First-principles data

crystal  space group  system  method  remark  density of states within about 0.4 eV of the Fermi level [states/eV per atom]
intermetallic MgPd₂Cu  C2/m  Li on the Cu site, on 1 of 8 sublattice sites  PBEsol  doubtful: the cells may differ in a second way, such as a distortion that only some of them made, so their differences needn't come from the stated change  0.228